Task: estimate the PBEsol result for tetragonal CuTaGe [#139].
Answer: elastic tensor component C33 268.4 GPa, elastic tensor component C44 78.27 GPa, orientationally averaged ρλ figure of merit 24.64 10⁻¹⁶ Ω m², in-plane ρλ product 22.41 10⁻¹⁶ Ω m², Poisson's ratio (Hill) 0.313 and vL (polycrystal) 4.981 km s⁻¹

Q: What does HSE06 give for tetragonal SrFe2C2 [#139]?
A: The elastic tensor component C33 is 191.5 GPa, the elastic tensor component C44 is 35.76 GPa, the Poisson's ratio (Hill) is 0.233, the vL (polycrystal) is 6.596 km s⁻¹, the vt (polycrystal) is 3.894 km s⁻¹ and the θD^el is 552.1 K.

Q: What does HISS give for tetragonal CaPdRuSi2 [#119]?
A: The elastic tensor component C33 is 206.8 GPa, the elastic tensor component C44 is 80.79 GPa, the Poisson's ratio (Hill) is 0.227, the vL (polycrystal) is 6.453 km s⁻¹, the vt (polycrystal) is 3.835 km s⁻¹ and the θD^el is 495.2 K.

Q: What does PBEsol give for trigonal Zn8S3SeTe4 [#156]?
A: The elastic tensor component C33 is 117.7 GPa, the elastic tensor component C44 is 21.61 GPa, the Poisson's ratio (Hill) is 0.305, the vL (polycrystal) is 4.225 km s⁻¹, the vt (polycrystal) is 2.239 km s⁻¹ and the θD^el is 258.8 K.

Q: What does vdW-DF-C09 give for trigonal CdPb2Se3 [#164]?
A: The elastic tensor component C33 is 78.63 GPa, the elastic tensor component C44 is 35.65 GPa, the Poisson's ratio (Hill) is 0.311, the vL (polycrystal) is 3.414 km s⁻¹, the vt (polycrystal) is 1.789 km s⁻¹ and the θD^el is 199.1 K.

Task: estimate the PBEsol result for tetragonal Nb3Rh2Pt [#123].
Answer: elastic tensor component C33 417.5 GPa, elastic tensor component C44 127.1 GPa, ħω_p (directional average) 6.696 eV, intraband plasma energy for polarisation parallel to the basal plane 6.977 eV, orientationally averaged ρλ figure of merit 6.546 10⁻¹⁶ Ω m² and in-plane ρλ product 6.112 10⁻¹⁶ Ω m²

Q: What does r2SCAN give for tetragonal TaS4 [#124]?
A: The elastic tensor component C33 is 188.8 GPa, the elastic tensor component C44 is 45.31 GPa, the Poisson's ratio (Hill) is 0.201, the vL (polycrystal) is 5.357 km s⁻¹, the vt (polycrystal) is 3.276 km s⁻¹ and the θD^el is 404.6 K.

Task: estimate the PBEsol result for tetragonal HfGeO4 [#119].
Answer: elastic tensor component C33 262.7 GPa, elastic tensor component C44 45.22 GPa, Poisson's ratio (Hill) 0.354, vL (polycrystal) 6.120 km s⁻¹, vt (polycrystal) 2.909 km s⁻¹ and θD^el 423.1 K

Q: What does PBEsol give for tetragonal Cs2TiI2Br4 [#139]?
A: The elastic tensor component C33 is 14.81 GPa, the elastic tensor component C44 is 7.84 GPa, the highest Γ-point phonon frequency of the simulation cell is 252.5 cm-1, the Poisson's ratio (Hill) is 0.271, the vL (polycrystal) is 2.049 km s⁻¹ and the vt (polycrystal) is 1.149 km s⁻¹.

Q: What does HSE06 give for tetragonal ZrNiGe2 [#129]?
A: The elastic tensor component C33 is 186.9 GPa, the elastic tensor component C44 is 96.62 GPa, the Poisson's ratio (Hill) is 0.265, the vL (polycrystal) is 5.389 km s⁻¹, the vt (polycrystal) is 3.048 km s⁻¹ and the θD^el is 400.0 K.

Q: What does PBEsol give for AlLaSn [P4/nmm]?
A: The elastic tensor component C33 is 96.04 GPa, the elastic tensor component C44 is 16.42 GPa, the bare c-axis plasma frequency ωp,c is 2.399 eV, the orientationally averaged ρλ figure of merit is 19.83 10⁻¹⁶ Ω m², the in-plane ρλ product is 16.63 10⁻¹⁶ Ω m² and the ρ0λ along c is 32.22 10⁻¹⁶ Ω m².

Task: estimate the PBEsol result for LaCuN [P42/mmc].
Answer: elastic tensor component C33 158.8 GPa, elastic tensor component C44 50.07 GPa, ħω_p (directional average) 4.349 eV, intraband plasma energy for polarisation parallel to the basal plane 4.574 eV, bare c-axis plasma frequency ωp,c 3.862 eV and orientationally averaged ρλ figure of merit 11.19 10⁻¹⁶ Ω m²

Q: What does PBEsol give for tetragonal Mg4ZnO5 [#87]?
A: The elastic tensor component C33 is 288.9 GPa, the elastic tensor component C44 is 131.9 GPa, the Poisson's ratio (Hill) is 0.222, the vL (polycrystal) is 8.605 km s⁻¹, the vt (polycrystal) is 5.143 km s⁻¹ and the θD^el is 802.6 K.

Q: What does PBEsol give for tetragonal La3ZnGa2 [#123]?
A: The elastic tensor component C33 is 74.27 GPa, the elastic tensor component C44 is 33.08 GPa, the ħω_p (directional average) is 3.684 eV, the intraband plasma energy for polarisation parallel to the basal plane is 3.608 eV, the bare c-axis plasma frequency ωp,c is 3.831 eV and the orientationally averaged ρλ figure of merit is 16.03 10⁻¹⁶ Ω m².

Task: estimate the r2SCAN result for SrCdCu2As2 [P-3m1].
Answer: elastic tensor component C33 86.29 GPa, elastic tensor component C44 9.98 GPa, Poisson's ratio (Hill) 0.383, vL (polycrystal) 3.806 km s⁻¹, vt (polycrystal) 1.659 km s⁻¹ and θD^el 206.5 K

Q: What does PBEsol give for trigonal CsScCdBr6 [#149]?
A: The elastic tensor component C33 is 14.28 GPa, the elastic tensor component C44 is 5.08 GPa, the Poisson's ratio (Hill) is 0.340, the vL (polycrystal) is 2.322 km s⁻¹, the vt (polycrystal) is 1.143 km s⁻¹ and the θD^el is 113.8 K.

Task: estimate the PBEsol result for trigonal Ti2SiMoC4 [#156].
Answer: elastic tensor component C33 341.3 GPa, elastic tensor component C44 33.63 GPa, Poisson's ratio (Hill) 0.367, vL (polycrystal) 7.728 km s⁻¹, vt (polycrystal) 3.543 km s⁻¹ and θD^el 517.6 K

Q: What does optPBE-vdW give for tetragonal TiFeNiSi2 [#119]?
A: The elastic tensor component C33 is 305.4 GPa, the elastic tensor component C44 is 70.71 GPa, the Poisson's ratio (Hill) is 0.299, the vL (polycrystal) is 7.030 km s⁻¹, the vt (polycrystal) is 3.762 km s⁻¹ and the θD^el is 529.6 K.

Q: What does PBEsol give for hexagonal NbPdGa [#194]?
A: The elastic tensor component C33 is 267.6 GPa, the elastic tensor component C44 is 49.41 GPa, the ħω_p (directional average) is 5.130 eV, the intraband plasma energy for polarisation parallel to the basal plane is 3.509 eV, the bare c-axis plasma frequency ωp,c is 7.370 eV and the orientationally averaged ρλ figure of merit is 9.838 10⁻¹⁶ Ω m².

Task: estimate the PBEsol result for hexagonal LuC8 [#191].
Answer: elastic tensor component C33 181.7 GPa, elastic tensor component C44 22.77 GPa and Poisson's ratio (Hill) 0.258

Task: estimate the PBEsol result for rhombohedral Rb4KH5 [#166].
Answer: elastic tensor component C33 23.61 GPa, elastic tensor component C44 10.67 GPa, Poisson's ratio (Hill) 0.205, vL (polycrystal) 3.150 km s⁻¹, vt (polycrystal) 1.918 km s⁻¹ and θD^el 215.2 K

Q: What does HSE06 give for Ni2Ag2Zn [I4/mmm]?
A: The elastic tensor component C33 is 147.8 GPa, the elastic tensor component C44 is 70.17 GPa, the Poisson's ratio (Hill) is 0.327, the vL (polycrystal) is 4.413 km s⁻¹, the vt (polycrystal) is 2.239 km s⁻¹ and the θD^el is 311.2 K.

Q: What does rVV10 give for hexagonal NbPtMo2S8 [#187]?
A: The elastic tensor component C33 is 53.24 GPa, the elastic tensor component C44 is 9.31 GPa and the Poisson's ratio (Hill) is 0.293.

Task: estimate the PBEsol result for trigonal Ti3TaGa2N2 [#156].
Answer: elastic tensor component C33 311.5 GPa, elastic tensor component C44 133.9 GPa, Poisson's ratio (Hill) 0.243, vL (polycrystal) 6.515 km s⁻¹, vt (polycrystal) 3.797 km s⁻¹ and θD^el 534.8 K